Computed values

surface-bound SiF₄ on IrSi (011) in the b < a < c axis setting, Si-terminated was studied in detailed balance with unit sticking on rev-vdW-DF2 (remark: this method missed its lab check on binding energies), where its log10 k_des (s⁻¹) at 200 °C equals 12.8, its log10 k_des (s⁻¹) at 300 °C equals 13.0 and its log10 k_des (s⁻¹) at 400 °C equals 13.2.
Within detailed balance with unit sticking on RPBE//rev-vdW-DF2, the CO adsorbate on a Si/Ti-terminated (131) slab of C54-type TiSi₂ (bulk axes a < b < c) (remark: the same calculation in rev-vdW-DF2 missed its lab check on binding energies) is found to have a log10 k_des (s⁻¹) at 200 °C of 4.0, a log10 k_des (s⁻¹) at 300 °C of 6.2 and a log10 k_des (s⁻¹) at 400 °C of 7.7.
NHNH adsorbed on W(110) was studied in detailed balance with unit sticking on rev-vdW-DF2 (remark: this method missed its lab check on binding energies), where its log10 k_des (s⁻¹) at 200 °C equals -23.1, its log10 k_des (s⁻¹) at 300 °C equals -16.1 and its log10 k_des (s⁻¹) at 400 °C equals -11.1.
Within detailed balance with unit sticking on RPBE//rev-vdW-DF2, Al(CH2CHCH2)I2 adsorbed on Al/Ir-terminated IrAl(110) (remark: the same calculation in rev-vdW-DF2 missed its lab check on binding energies) is found to have a log10 k_des (s⁻¹) at 200 °C of -0.4, a log10 k_des (s⁻¹) at 300 °C of 3.1 and a log10 k_des (s⁻¹) at 400 °C of 5.5.
Within detailed balance with unit sticking on rev-vdW-DF2, Al(C2H5)3 adsorbed on Al/Sc-terminated Al3Sc(111) (remark: this method missed its lab check on binding energies) is found to have a log10 k_des (s⁻¹) at 200 °C of 3.5, a log10 k_des (s⁻¹) at 300 °C of 6.0 and a log10 k_des (s⁻¹) at 400 °C of 7.8.
Within detailed balance with unit sticking on RPBE//rev-vdW-DF2, C₂H₄ adsorbate on Ni-terminated δ-Ni₂Si(100) (lattice axes b < a < c) (remark: the same calculation in rev-vdW-DF2 missed its lab check on binding energies) is found to have a log10 k_des (s⁻¹) at 200 °C of 8.3, a log10 k_des (s⁻¹) at 300 °C of 9.6 and a log10 k_des (s⁻¹) at 400 °C of 10.5.
NO adsorbed on Mo(110) was studied in detailed balance with unit sticking on optB88-vdW//rev-vdW-DF2 (remark: the same calculation in rev-vdW-DF2 missed its lab check on binding energies), where its log10 k_des (s⁻¹) at 200 °C equals -23.2, its log10 k_des (s⁻¹) at 300 °C equals -16.2 and its log10 k_des (s⁻¹) at 400 °C equals -11.4.
BCl₃/Rh(211) was studied in detailed balance with unit sticking on optB88-vdW//rev-vdW-DF2 (remark: the same calculation in rev-vdW-DF2 missed its lab check on binding energies), where its log10 k_des (s⁻¹) at 200 °C equals -1.6, its log10 k_des (s⁻¹) at 300 °C equals 1.4 and its log10 k_des (s⁻¹) at 400 °C equals 3.6.